Calculated properties

DFT (r2SCAN) predicts that CuPd₂Co (R3m) has a volume magnetization μ0M of 0.54 T and a spin polarisation P(EF) of -67 %. DFT (r2SCAN) predicts that PdTi₂Si₂ (P4/mbm) has an optical reflectivity R at 450 nm of 46 %, an optical reflectivity R at 550 nm of 48 %, an optical reflectivity R at 633 nm of 52 % and an optical reflectivity R at 650 nm of 53 %. DFT (r2SCAN) predicts that Bi₃Pd₁₂Ca (P4/mmm) has a real part of the dielectric constant at a wavelength of 633 nm of -3.4 and an ε2 at 633 nm of 35. r2SCAN+rVV10 gives Rb2Y2Se3S (P3m1) a CBM effective mass of 0.57 m_e. DFT (r2SCAN) gives Mn₆NbZr₅ (Immm) a Zr 4d orbital occupancy per atom of 3.2, a band center ε_4d − EF of occupied Zr states of -1.82 eV, a Nb 4d orbital occupancy per atom of 4.6, a band center ε_4d − EF of occupied Nb states of -2.17 eV, a Mn 3d orbital occupancy per atom of 5.6 and a band center ε_3d − EF of occupied Mn states of -2.77 eV. r2SCAN+rVV10 gives BiKCs₂ (P6₃/mmc) a shortest K–Bi bond length of 3.63 angstrom and a first-neighbor distance r(Cs–Cs) of 3.99 angstrom. DFT (r2SCAN) gives PdRh₄Ru (P4/mmm) a Pd quadrupolar coupling magnitude of 29.1 MHz and a frequency of the uppermost Pd NQR line of 8.74 MHz. DFT (r2SCAN) gives HfY₂O₅ (C2/c) a formation enthalpy of -3.8 eV per atom.